A F vacancy defect (VF) in C$_{22}$H$_{8}$F$_{8}$ in P$\bar{1}$, no. 2 (Wyckoff position 2i (0.49, 0.99, 0.35), at the chemical potential limit that most favours the defect) was studied in r2SCAN+rVV10 with HSE06 band edges, where its formation energy with Fermi level in mid gap equals 1.71 eV.

Within DFT-r2SCAN, a CaAsO$_{3}$(001) slab in P$\bar{1}$, no. 2 (top layer AsO$_{2}$, then As) is found to have an outer atoms move out from slab middle (As) of 0.43 Å.

Within DFT-r2SCAN, a NaCl-type NpP(110) slab (top layer NpP, then NpP) is found to have a tensile surface stress averaged over directions of -0.4 N/m.

Within r2SCAN with HSE06 band edges, a F atom occupying an O lattice site (FO) in In$_{6}$WO$_{12}$ in R$\bar{3}$, no. 148 (site (0.02, 0.18, 0.88), multiplicity 18, Wyckoff letter f) (remark: further charges may be stable) is found to have a zero phonon line (hole capture at charge 0) of 3.49 eV, a relaxation energy (hole capture at charge 0) of 1.03 eV, a mean phonon energy (hole capture at charge 0) of 67 meV, a lower bound on the Huang Rhys factor (hole capture at charge 0) of 15.5, a classical barrier to nonradiative capture (hole capture at charge 0) of 1.46 eV and an emission peak if radiative (hole capture at charge 0) of 2.46 eV.

Within r2SCAN+rVV10 with HSE06 band edges, a N atom occupying an O lattice site (NO) in O1-NiO$_{2}$ in P$\bar{3}$m1, no. 164 (Δμ from equilibrium with the host's decomposition products) is found to have a formation energy with Fermi level at valence band top (charge +1) of 3.86 eV, a formation energy with Fermi level at valence band top (charge 0) of 4.53 eV and a formation energy with Fermi level at valence band top (charge -1) of 6.19 eV.

Within r2SCAN+rVV10, a Mg$_{2}$HgZn$_{2}$Se$_{5}$(100) slab in I$\bar{4}$m2, no. 119 (top layer Mg$_{2}$HgZn$_{2}$Se$_{5}$, then Mg$_{2}$HgZn$_{2}$Se$_{5}$, from the bulk band edges) is found to have an ionization energy of 5.8 eV.

A Cl interstitial (Cl$_{\mathrm{i}}$) in Sm(SeO$_{3}$)Cl in Pnma, no. 62 was studied in r2SCAN with HSE06 band edges (remark: further charges may be stable), where its zero phonon line (electron capture at charge 0) equals 4.39 eV, its relaxation energy (electron capture at charge 0) equals 1.75 eV, its emission peak if radiative (electron capture at charge 0) equals 2.65 eV and its emission width at 300 K (electron capture at charge 0) equals 0.76 eV.

Within r2SCAN with HSE06 band edges, Te on Mg's site in MgTeO4 in P2/c (in equilibrium with the phases into which the crystal would decompose) (remark: further charges may be stable) is found to have a formation energy with Fermi level in mid gap of 0.91 eV.

Within r2SCAN with HSE06 band edges, Sr vacancy in BaSr2O3 in Immm (remark: further charges may be stable) is found to have an emission width at 300 K (electron capture at charge -1) of 0.51 eV.

A Ta atom occupying a Mo lattice site (TaMo) in MoS$_{2}$ in P6$_{3}$/mmc, no. 194 was studied in r2SCAN+rVV10 with HSE06 band edges (remark: further charges may be stable; The perfect crystal gains by a distortion that a defect or a carrier set off in another calculation, so it is probably unstable at 0 K, and these numbers are for the undistorted form), where its zero phonon line (electron capture at charge 0) equals 1.29 eV, its relaxation energy (electron capture at charge 0) equals 0.02 eV, its emission peak if radiative (electron capture at charge 0) equals 1.27 eV and its emission width at 300 K (electron capture at charge 0) equals 0.07 eV.

an Y$_{2}$RhSi$_{3}$(10$\bar{1}$0) slab in P6$_{3}$/mmc, no. 194 (top layer 2 Y, then Y and, on the other side, top layer Y, then 4 Si) was studied in DFT-r2SCAN, where its mean surface energy equals 1.88 J/m² and its mean tensile surface stress averaged over directions equals 0.6 N/m.

Within r2SCAN with HSE06 band edges, O vacancy in rock-salt SrO in Fm-3m (remark: further charges may be stable) is found to have an emission width at 300 K (electron capture at charge +2) of 0.53 eV.